Computed values

Calculations on a (10$\bar{1}$0)-oriented surface of TaCrN (P31m, no. 157) (8.7 Å thin film) with r2SCAN+rVV10 yield a largest on-site spin moment of 2.419 Bohr magnetons.
Calculations on neutral interstitial Li in LaOH (F$\bar{4}$3m, no. 216) (24-atom supercell) with r2SCAN+rVV10 yield a largest on-site spin moment of 0.084 Bohr magnetons.
With DFT (PBEsol), we obtain for NaErO2 (R-3m) a largest on-site spin moment of 2.853 Bohr magnetons.
Calculations on a (010)-oriented surface of Ag$_{2}$Cr$_{2}$SiS$_{6}$ (C2/m, no. 12) (15.4 Å thin film) with WC (remark: not the ground state) yield a largest on-site spin moment of 2.962 Bohr magnetons.
Calculations on Si substituting for As in Rb$_{2}$SrCaAs$_{2}$ (P$\bar{4}$m2, no. 115) (on 1 of 8 sublattice sites) with PBEsol+SOC (remark: doubtful: differences from other cells or methods may come from unequal k-meshes, smearings or other settings) yield a largest on-site spin moment of 0.188 Bohr magnetons.
Calculations on Eu$_{2}$H$_{3}$Br (P$\bar{3}$m1, no. 164) with DFT (PBEsol) yield a largest on-site spin moment of 6.621 Bohr magnetons.
With HSE06 hybrid DFT, we obtain for TiMnCrO$_{6}$ (P312, no. 149) (remark: not the ground state) a largest on-site spin moment of 2.909 Bohr magnetons.
Calculations on U$_{2}$O$_{2}$Te (I4/mmm, no. 139) with vdW-DF2 yield a largest on-site spin moment of 2.702 Bohr magnetons.